Calculated properties

crystal	space group	case	functional	remark	result	observed
LaYMn2Al6	Fm-3m, cubic	-	M06-SX	-	DOS within ~0.4 eV of E_F 0.215 states/eV per atom	-
Ga8Al3	C2/m	(100) surface, 12.8 Å film	LDA	doubtful	DOS within ~0.2 eV of E_F 0.351 states/eV per atom	-
Al2SiS	I-42d, tetragonal	(110)-oriented surface, d_slab = 11.7 Å	r2SCAN	-	electron affinity χ 4.4 eV	-
Sc2FeRh5B2	P4/mbm	-	r2SCAN	-	DOS within ~0.4 eV of E_F 0.347 states/eV per atom; spin polarisation near the Fermi level -14.37 %; maximum local spin moment 3.398 μB	-
CoGa2	Fddd, orthorhombic	-	HSE06	-	DOS within ~0.4 eV of E_F 0.351 states/eV per atom	-
SrAg2GaSn	I4mm, tetragonal	neutral Va_Sr, 25 atoms per supercell, pure elements as reference	r2SCAN	-	defect formation energy 3.6 eV	-
Al2O3	Cm, monoclinic	neutral Va_O (2-fold site), supercell of 30 atoms	LAK	-	calculated largest energy gap near the Fermi level 4.209 eV; calculated energy separation between the highest filled and lowest empty states 4.209 eV	undoped Al2O3 (α (sapphire), R-3c): band gap = 8.8 eV
Y2GeCl2	-	Br_Cl in a sheet, 1-in-14 replacement	PBEsol	-	E_vac − E_F 4.2 eV	-
Sc2AlNbO7	Cm, monoclinic	(010)-oriented surface, d_slab = 13.3 Å	SevenNet-l3i5 (machine-learned potential)	-	surface energy 1.1 J m⁻²	-
Zr2CrN3	Immm, orthorhombic	(001)-oriented surface, d_slab = 9.3 Å	optPBE-vdW	-	magnetic moment 0.5 μ_B/atom	-
La2Ni2Ga	P4/mbm, tetragonal	(100)-oriented surface, d_slab = 3.6 Å	HSE06	-	calculated bandgap 0.0 eV	-
AgHg2AlTe4	I-42m, tetragonal	Ga_Hg, 1-in-8 replacement	r2SCAN	doubtful	substitution energy 0.1 eV	-